DFT results

PBEsol run on MnSbTe (space group P2_1/c) finished: average DOS within approximately ±0.4 eV of the Fermi level = 0.651 states/eV per atom, spin polarisation of the electronic states near the Fermi level = -56.53 %, maximum atom-resolved spin moment = 1.633 μB
GAM run on Sc4AgZn (space group P4/mmm), cadmium atom occupying a zinc lattice site, 1 in 4 finished: average DOS within approximately ±0.4 eV of the Fermi level = 1.431 states/eV per atom
LDA run on SrScP (space group P4/nmm), Cl substituting for P, 1 in 8 finished: average DOS within approximately ±0.4 eV of the Fermi level = 0.946 states/eV per atom
r²SCAN run on Pd3Au2Cu3 (space group Pmmm), nickel atom occupying a palladium lattice site (site 2 of 3), 1 in 12 finished: average DOS within approximately ±0.4 eV of the Fermi level = 0.535 states/eV per atom
TASK run on TiRhCu2 (space group P4/mmm) finished: average DOS within approximately ±0.4 eV of the Fermi level = 0.831 states/eV per atom
r2SCAN+rVV10 run on Fe5Co6Ga (space group Immm) finished: average DOS within approximately ±0.4 eV of the Fermi level = 0.271 states/eV per atom, spin polarisation of the electronic states near the Fermi level = 4.53 %, maximum atom-resolved spin moment = 3.101 μB
rMS-RPBEl run on L12 TaIr3 (space group Pm-3m) finished: average DOS within approximately ±0.4 eV of the Fermi level = 0.397 states/eV per atom
r2SCAN+D3(BJ)-ATM run on W3VS4Se4 (space group P3m1), neutral tungsten-site vacancy (next to 6 Se), 36-atom cell finished: average DOS within approximately ±0.4 eV of the Fermi level = 0.302 states/eV per atom, spin polarisation of the electronic states near the Fermi level = -11.17 %, total magnetic moment per cell = 3.016 μB, maximum atom-resolved spin moment = 0.991 μB
optB88-vdW run on ScZrCoSi2 (space group C2/m) finished: average DOS within approximately ±0.4 eV of the Fermi level = 0.613 states/eV per atom
HSE06 run on Ni5Sn7 (space group I4mm) finished: average DOS within approximately ±0.4 eV of the Fermi level = 0.295 states/eV per atom
r2SCAN+rVV10 run on Hf5Si3 (space group P63/mcm) finished: average DOS within approximately ±0.4 eV of the Fermi level = 0.447 states/eV per atom
PBEsol run on MnCo4Ga3 (space group Pmmm) finished: average DOS within approximately ±0.4 eV of the Fermi level = 0.621 states/eV per atom, spin polarisation of the electronic states near the Fermi level = 31.23 %, maximum atom-resolved spin moment = 2.923 μB
optB88-vdW run on TiPtNiZn (space group I-4m2), Ta substituting for Ti, 1 in 8 finished: average DOS within approximately ±0.4 eV of the Fermi level = 0.728 states/eV per atom
PBEsol run on Ni2AuGa (space group P4/mmm), lead atom occupying a gallium lattice site, 1 in 8 (remark: doubtful: the average over energy may be far from the value at the Fermi level itself, and can even change the other way) finished: average DOS within approximately ±0.4 eV of the Fermi level = 0.462 states/eV per atom
OFR2 run on NiAu4Cu2 (space group I4/mmm), neutral gold-on-nickel antisite defect, 28-atom cell finished: average DOS within approximately ±0.4 eV of the Fermi level = 0.416 states/eV per atom
PBEsol run on Ti3SnC (space group Cmcm), neutral tin-site vacancy, 30-atom cell finished: average DOS within approximately ±0.4 eV of the Fermi level = 0.755 states/eV per atom
PBEsol run on ScMoB2 (space group Amm2) finished: average DOS within approximately ±0.4 eV of the Fermi level = 0.389 states/eV per atom
HSE06 run on TiMo2Ge6 (space group C222), arsenic atom occupying a germanium lattice site (next to 5 Ge, 2 Mo and 3 Ti), 1 in 24 finished: average DOS within approximately ±0.4 eV of the Fermi level = 0.277 states/eV per atom
r²SCAN run on HfRh6Ge3P (space group P-6m2), neutral hafnium-on-germanium antisite defect, 33-atom cell finished: average DOS within approximately ±0.4 eV of the Fermi level = 0.435 states/eV per atom
HSE06 run on Ta3WCr8 (space group P3m1), vanadium atom occupying a chromium lattice site (site 2 of 4), 1 in 24 finished: average DOS within approximately ±0.4 eV of the Fermi level = 0.638 states/eV per atom
rev-vdW-DF2 run on CaCo2SiGe (space group I4mm) finished: average DOS within approximately ±0.4 eV of the Fermi level = 0.532 states/eV per atom
HSE06 run on 6R-tantalum disulphide, iron atom occupying a tantalum lattice site (site 1 of 2), 1 in 8 finished: average DOS within approximately ±0.4 eV of the Fermi level = 0.319 states/eV per atom
LDA run on Ti3Ni4 (space group R-3), platinum atom occupying a nickel lattice site (8-fold site), 1 in 16 finished: average DOS within approximately ±0.4 eV of the Fermi level = 0.952 states/eV per atom
r2SCAN+SOC run on Pt3In7 (space group Im-3m), bismuth atom occupying an indium lattice site (4-fold site), 1 in 28 finished: average DOS within approximately ±0.4 eV of the Fermi level = 0.246 states/eV per atom